DFT results

formula  symmetry  case  method  remark  result
hafnon (HfSiO$_{4}$)  -  F–vacancy defect pair (F$_{\mathrm{O}}$–Vac$_{\mathrm{Hf}}$), charge 0, spin 1/2, about C1 symmetry, nucleus: Hf with 8 O at 2.11 to 2.27 Å, 4.17 Å from the atom with the most spin  PBEsol on HSE06 geometries  this charge is never the stable one  net spin within the atom's Voronoi cell 0.000 electrons
(0001)-oriented hexagonal La$_{2}$O$_{3}$ with a hydroxylated surface (OH coverage: 10.0 nm⁻²)  -  band of the antisymmetric La-O stretch of OH bonded to three La (mixed with the bend of OH bonded to three La; 2 modes per cell) at the reacting site after the step O-H* + MoO2Cl2 → O-MoO2Cl* + HCl, 1.2 nm² per periodic cell  DFT (PBEsol)  not checked against measurements; one of several forms of this termination; the product may have lower forms; less sure, as it couples to atoms that were held  integrated IR absorption intensity per cell, polarised along the surface normal 1.0 km/mol
ordered Mg$_{0.5}$Zn$_{0.5}$O  #26  Sb-on-Zn substitution (Sb$_{\mathrm{Zn}}$), ordered phase of the alloy  r²SCAN with HSE06 band edges  an unsure finite-size correction  zero-phonon line (ZPL) for electron capture at q = +3 2.04 eV; E$_{rel}$ (e⁻ capture at q = +3) 1.06 eV; mean phonon energy E$_{ph}$ for capture of an electron by the +3 charge state 47 meV; lower-bound Huang-Rhys factor for capture of an electron by the defect with charge +3 22.8; classical electron capture barrier ΔE$_{b}$ (initial charge +3) 0.23 eV; spectral width of the emission at room temperature (e⁻ capture, initial q = +3) 0.62 eV
Si(100)-(2×1), with one OH and one H on each dimer, and every OH on the same side of the row  -  band of the bend of OH bonded to Si (mixed with the Si-O stretch of OH bonded to Si; motion of the slab's own bonds; one mode per cell) at the reacting site after the step O-H* + HfCl4 → O-HfCl3* + HCl, 1.2 nm² cell  DFT (PBEsol)  not checked against measurements; the product may have lower forms  integrated IR absorption intensity per cell, polarised along the surface normal 3.5 km/mol
bixbyite Y$_{2}$O$_{3}$  -  Si–Zr defect pair (Si$_{\mathrm{Y}}$–Zr$_{\mathrm{Y}}$), charge +1, spin 1/2, on the Y site with 6 O at a mean 2.28 Å and the Y site with 6 O at a mean 2.28 Å, about C1 symmetry, nucleus: O with 1 Zr at 2.19 Å and 3 Y at 2.25 to 2.34 Å, 2.19 Å from the atom with the most spin  DD-PBE0 on HSE06 geometries  this charge is never the stable one  ¹⁷O A$_{iso}$ -8.16 MHz; anisotropic part b of the ¹⁷O hyperfine interaction (A∥ = a$_{iso}$ + 2b) -2.58 MHz; ¹⁷O C$_{Q}$ -1.11 MHz; net spin within the atom's Voronoi cell 0.047 electrons
zinc blende InP  #216  Au-on-In substitution (Au$_{\mathrm{In}}$), charge +1, spin 3/2, about Td symmetry, nucleus: In with 4 P at 2.56 Å, 7.24 Å from the atom with the most spin, mean of 12 alike  r²SCAN on HSE06 geometries  the ground state is unsure; the isotropic part lacks core polarization; in a test radical the isotropic part was over 25% off the all-electron value  Fermi contact hyperfine parameter a of ¹¹⁵In -1.71 MHz; ¹¹⁵In dipolar hyperfine coupling T (A∥ = A$_{iso}$ + 2T) 0.56 MHz
β-Si$_{3}$N$_{4}$(0001), surface coverage 6.0 NH$_{2}$ nm⁻² and 6.0 NH nm⁻²  -  reaction N-SiH2(NEt2)* + NH2 → N-SiH(NH2)(NEt2)* + H (ligand's substitution by a radical; following N-H* + SiH2(NEt2)2 → N-SiH2(NEt2)* + HNEt2; the grafted Si is bonded to one NH of the surface), in-plane supercell area 1.50 nm²  HSE06-D3(BJ)//r²SCAN+rVV10 with a ωB97M-V cluster correction  not checked against measurements  E$_{rxn}$ (separated products vs. separated reactants) -0.83 eV; energy change from separated reactants to products still adsorbed on the surface -0.82 eV; desorption energy of the gaseous product -0.02 eV
zero-bias junction of FE HfO$_{2}$(001) (Pca2_1) with N-terminated ZrN(111) on both sides  -  abrupt monodomain MFM stack, ferroelectric of 8 cation layers, rs-ZrN strained to its lattice, P with respect to cubic fluorite  TASK on r²SCAN+rVV10 geometries  the same calculation in r2SCAN+rVV10 missed its lab check; the electrode is strained by up to 6.9%; an electrode reconstructed; includes any change in the interface's bonding  ferroelectric modulation of the electron barrier height (polarisation away from minus towards the electrode) -1.64 eV
Si–O bond cleavage in SiF$_{3}$-OSiH$_{3}$ (a cluster model of SiO$_{2}$) by HF$_{2}$⁻ in aqueous solution  -  4 extra explicit H2O, [etchant] = 1 M, associative pathway  LC-ωPBE-D3(BJ)/SMD//B3LYP-D4  this method missed its lab check  overall free-energy barrier ΔG‡ (25 °C, largest climb from the reactants or any earlier minimum, even an off-pathway one) 31.3 kJ mol⁻¹; per-bond log10 TST rate (rate in s⁻¹) for 1 M etchant at T = 25 °C 7.3
a 2-atom Nb cluster on monolayer 1T-HfS2  -  unreacted with the surface  DFT (PBEsol)  the same calculation in r2SCAN+rVV10 missed its lab check  energy difference between heaped or upright and flat-lying structures (former minus latter) 2.99 eV
HfO2  Pca21  cleavage on the (100) plane, polar orthorhombic structure, axes b < c < a, cut between atomic planes 0.17 Å apart, with O outermost on both sides  DFT (r2SCAN)  -  decohesion stress at 1.05 Å opening without atomic relaxation 25.4 GPa; decohesion stress at 1.4 Å opening without atomic relaxation 15.4 GPa; decohesion stress at 1.9 Å opening without atomic relaxation 7.09 GPa; decohesion stress at 2.6 Å opening without atomic relaxation 2.48 GPa; decohesion stress at 3.6 Å opening without atomic relaxation 0.56 GPa
F-terminated m-HfO$_{2}$($\bar{1}$11) (18.3 F nm⁻²)  -  reaction Hf(NMe2)* + F* + HNMe2(g) → Hf(NMe2)2* + HF(g) at a top Hf atom (originally bonded to 6 F; already out on the surface, 6.3 Å from its lattice site), reconstructed surface, 1.31 nm² cell  RPBE//r²SCAN+rVV10  not checked against measurements; includes a rearrangement of the surface; the surface has many rebuilt forms, and lower ones may exist; the surface is metastable, as it has a lower form  reaction energy of the ligand uptake step 1.43 eV